Calculated properties

DFT (PBEsol) run on B1 CdS finished: ΔE relative to the ZB phase = 82.43 meV atom⁻¹
DFT (LDA) run on wurtzite GaP (P63mc) (remark: doubtful: it includes the strain energy of another functional's geometry) finished: ΔE relative to the ZB phase = 9.54 meV atom⁻¹